Computed values

At the DFT-PBE level, a nanosheet of TlTeCl shows an ionization potential of 6.56 eV.

At the DFT-HSE06 level, a nanosheet of VReS4 (+4.5% uniaxial strain along a shortest lattice vector, other dimensions held) shows an ionization potential of 6.03 eV.